Formula, Symmetry, Case, Functional, Result
La₂TeF₄, #166, -, r²SCAN+U, density 6.31 g/cm³
YbCd2P2, P-3m1, -, r2SCAN, net moment 0.00 μB/atom
MnFe₂Se₄, #23, -, r2SCAN, density 4.58 g/cm³; energy above competing phases 44 meV/atom; cohesive energy 3.75 eV/atom
LaTh2O4N, Cm, -, r2SCAN, net moment 0.00 μB/atom
Ca₃In₂As₄, #58, "gap: G0W0, wavelength: 589, thickness: 500", r²SCAN with independent particles and G0W0's gap, spread of the onset of absorption between polarisations 0.22 eV; absorption coefficient at 589 nm 4.53 per μm; limiting solar efficiency of a film 500 nm thick 28.3 %; electronic permittivity by independent particles 9.77
NaYW₂O₈, #82, -, r2SCAN, volume 12.6 Å³/atom
PbBiFeS₄, #44, -, r2SCAN, net moment 0.00 μB/atom
FeV₂Se₄, #8, transition: Curie, r²SCAN linear response, Curie-Weiss temperature by linear response -770 K
Lu₂Mn₂Se₅, #12, -, r²SCAN+rVV10, largest atomic moment 4.19 μB; magnetisation 0.00 T; lead of parallel spins over the best other order -143 meV per magnetic atom
LiCaP, #62, -, r²SCANh, theoretical least direct gap 2.44 eV; density 1.85 g/cm³; energy above competing phases 93 meV/atom
BeP2O6, C2, -, r2SCAN, net moment 0.00 μB/atom
Ni3HF5, Pmn21, -, r²SCAN+U, energy of formation -1.83 eV/atom